DFT results

Compound; Symmetry; System; Theory; Result
monoclinic SrCa3Zn(0 1 0); Cm; 8.2 Å film; HSE12s; work function Φ 2.75 eV
monoclinic GdO2; C2/m; -; HISS; magnetization M 2.33 μB per atom
tetragonal SrRu2P2; I4/mmm; neutral ruthenium on the phosphorus site, 25-atom cell; HSE06 hybrid DFT; electronic density of states near the Fermi level (within about 0.4 eV) 0.434 states/eV per atom
tetragonal CsLiHgSe2; I-4m2; -; PET-OMAD-S (machine-learned potential); mean atomic volume 27.3 Å³/atom
monoclinic CoI3; C2/m; tellurium on the iodine site (site 1 of 2), 1 in 24; rVV10; "total spin magnetic moment of the cell 1 μB; largest atomic spin magnetic moment 0.235 μB"
tetragonal BeCdGeO4; I-4; indium on the germanium site, 1 in 5; optPBE-vdW; "total spin magnetic moment of the cell 1 μB; largest atomic spin magnetic moment 0.144 μB"
Fe3Pt2Ni7; P-4m2; Co substituting for Fe (next to 8 Ni and 4 Pt), 8.33% Co; DFT (PBEsol); "electronic density of states near the Fermi level (within about 0.4 eV) 0.962 states/eV per atom; DOS spin polarization near E_F -57.71 %; total spin magnetic moment of the cell 54.97 μB; largest atomic spin magnetic moment 2.984 μB"
tetragonal V2Ni9Ge; P4/mmm; -; DFT (PBEsol); "electronic density of states near the Fermi level (within about 0.4 eV) 1.079 states/eV per atom; DOS spin polarization near E_F 10.44 %; largest atomic spin magnetic moment 0.221 μB"